DFT results

[DFT-r2SCAN] Fe₃Mg₄Ca₄H₂₂ (P4̄3m) (remark: signs depend on the cell's orientation): second-harmonic generation coefficient d14 = -3.74 pm/V
[DFT-r2SCAN] Nb₃Y₁₁O₂₄ (P1) (remark: signs depend on the cell's orientation): second-harmonic generation coefficient d32 = 0.76 pm/V, second-harmonic generation coefficient d33 = -0.63 pm/V, second-harmonic generation coefficient d23 = -0.51 pm/V, second-harmonic generation coefficient d11 = 0.40 pm/V, second-harmonic generation coefficient d12 = 0.33 pm/V, second-harmonic generation coefficient d22 = 0.30 pm/V
[DFT-r2SCAN] gallium vanadate (GaVO₄) (I4̄) (remark: signs depend on the cell's orientation): second-harmonic generation coefficient d14 = 2.31 pm/V, second-harmonic generation coefficient d31 = 2.09 pm/V
[DFT-r2SCAN] HgCd2SeS2 (Cmc21) (remark: signs depend on the cell's orientation): second-harmonic generation coefficient d33 = -35.7 pm/V, second-harmonic generation coefficient d32 = 19.0 pm/V, second-harmonic generation coefficient d31 = 18.5 pm/V
[DFT-r2SCAN] AlIn₂ScO₆ (R3) (remark: signs depend on the cell's orientation): second-harmonic generation coefficient d11 = -1.85 pm/V, second-harmonic generation coefficient d22 = 0.83 pm/V, second-harmonic generation coefficient d31 = -0.52 pm/V, second-harmonic generation coefficient d33 = -0.14 pm/V
[DFT-r2SCAN] titanium niobium oxide (TiNb₂O₇) (Cm) (remark: signs depend on the cell's orientation): second-harmonic generation coefficient d33 = -10.6 pm/V, second-harmonic generation coefficient d11 = -1.15 pm/V, second-harmonic generation coefficient d12 = -1.09 pm/V, second-harmonic generation coefficient d32 = -0.79 pm/V, second-harmonic generation coefficient d31 = 0.22 pm/V, second-harmonic generation coefficient d13 = 0.11 pm/V
[DFT-r2SCAN] CdS (R3m) (remark: signs depend on the cell's orientation): second-harmonic generation coefficient d33 = 14.8 pm/V, second-harmonic generation coefficient d31 = -7.69 pm/V, second-harmonic generation coefficient d22 = -6.20 pm/V
[DFT-r2SCAN] Zn₃CaO₄ (Amm2) (remark: signs depend on the cell's orientation): second-harmonic generation coefficient d32 = -5.41 pm/V, second-harmonic generation coefficient d31 = 2.47 pm/V, second-harmonic generation coefficient d33 = 1.98 pm/V
[DFT-r2SCAN] SbP3O9 (Cc) (remark: signs depend on the cell's orientation): second-harmonic generation coefficient d33 = 1.81 pm/V, second-harmonic generation coefficient d13 = -0.48 pm/V, second-harmonic generation coefficient d31 = -0.22 pm/V, second-harmonic generation coefficient d11 = -0.21 pm/V, second-harmonic generation coefficient d32 = -0.18 pm/V, second-harmonic generation coefficient d12 = -0.15 pm/V
[DFT-r2SCAN] Na3Y(CO3)3 (Ama2) (remark: signs depend on the cell's orientation): second-harmonic generation coefficient d33 = 1.26 pm/V, second-harmonic generation coefficient d31 = -0.98 pm/V, second-harmonic generation coefficient d32 = -0.26 pm/V
[DFT-r2SCAN] yttrium orthoaluminate (YAlO₃) (Pmc2₁) (remark: signs depend on the cell's orientation): second-harmonic generation coefficient d33 = 0.88 pm/V, second-harmonic generation coefficient d31 = -0.55 pm/V, second-harmonic generation coefficient d32 = -0.07 pm/V
[DFT-r2SCAN] BaGeB₂S₆ (P1) (remark: signs depend on the cell's orientation): second-harmonic generation coefficient d12 = 5.05 pm/V, second-harmonic generation coefficient d14 = -3.25 pm/V, second-harmonic generation coefficient d32 = -1.34 pm/V, second-harmonic generation coefficient d33 = 0.60 pm/V
[DFT-r2SCAN] MgGa2SnN4 (I-42m) (remark: signs depend on the cell's orientation): second-harmonic generation coefficient d14 = 5.29 pm/V
[DFT-r2SCAN] Ag₂S₃ (Fdd2) (remark: signs depend on the cell's orientation): second-harmonic generation coefficient d31 = 38.3 pm/V, second-harmonic generation coefficient d33 = 20.8 pm/V, second-harmonic generation coefficient d32 = -5.21 pm/V
[DFT-r2SCAN] Al₉Si₂O₁₉B (Cm) (remark: signs depend on the cell's orientation): second-harmonic generation coefficient d33 = 0.17 pm/V, second-harmonic generation coefficient d32 = 0.12 pm/V, second-harmonic generation coefficient d12 = 0.12 pm/V, second-harmonic generation coefficient d11 = 0.06 pm/V, second-harmonic generation coefficient d31 = -0.02 pm/V, second-harmonic generation coefficient d13 = -0.02 pm/V
[DFT-r2SCAN] Ga₄CaO₇ (Pmn2₁) (remark: signs depend on the cell's orientation): second-harmonic generation coefficient d31 = -1.35 pm/V, second-harmonic generation coefficient d33 = 0.71 pm/V, second-harmonic generation coefficient d32 = 0.20 pm/V
[DFT-r2SCAN] Lu3Y13O24 (C2) (remark: signs depend on the cell's orientation): second-harmonic generation coefficient d23 = 0.24 pm/V, second-harmonic generation coefficient d16 = -0.18 pm/V, second-harmonic generation coefficient d22 = -0.06 pm/V, second-harmonic generation coefficient d14 = 0.01 pm/V
[DFT-r2SCAN] BaSiTeO₆ (P312) (remark: signs depend on the cell's orientation): second-harmonic generation coefficient d22 = -2.87 pm/V
[DFT-r2SCAN] HgTl₂SiSe₄ (I4̄2m) (remark: signs depend on the cell's orientation): second-harmonic generation coefficient d14 = -13.4 pm/V
[DFT-r2SCAN] LaBS3 (Pna21) (remark: signs depend on the cell's orientation): second-harmonic generation coefficient d32 = 18.8 pm/V, second-harmonic generation coefficient d33 = -14.6 pm/V, second-harmonic generation coefficient d31 = -3.40 pm/V
[DFT-r2SCAN] defect chalcopyrite Al₂CdTe₄ (I4̄) (remark: signs depend on the cell's orientation): second-harmonic generation coefficient d14 = 41.3 pm/V, second-harmonic generation coefficient d31 = -9.28 pm/V
[DFT-r2SCAN] Sb₃AsS₆ (Pmc2₁) (remark: signs depend on the cell's orientation): second-harmonic generation coefficient d31 = 73.6 pm/V, second-harmonic generation coefficient d32 = -13.7 pm/V, second-harmonic generation coefficient d33 = -6.79 pm/V
[DFT-r2SCAN] Al₁₄Mg₃O₂₄ (Cm) (remark: signs depend on the cell's orientation): second-harmonic generation coefficient d32 = 0.09 pm/V, second-harmonic generation coefficient d13 = -0.08 pm/V, second-harmonic generation coefficient d11 = 0.04 pm/V, second-harmonic generation coefficient d33 = -0.04 pm/V, second-harmonic generation coefficient d12 = -0.04 pm/V, second-harmonic generation coefficient d31 = -0.03 pm/V
[DFT-r2SCAN] BCBF (BaCa(BO₃)F) (Cm) (remark: signs depend on the cell's orientation): second-harmonic generation coefficient d32 = -0.95 pm/V, second-harmonic generation coefficient d31 = 0.94 pm/V, second-harmonic generation coefficient d11 = 0.22 pm/V, second-harmonic generation coefficient d13 = -0.14 pm/V, second-harmonic generation coefficient d12 = -0.14 pm/V, second-harmonic generation coefficient d33 = 0.04 pm/V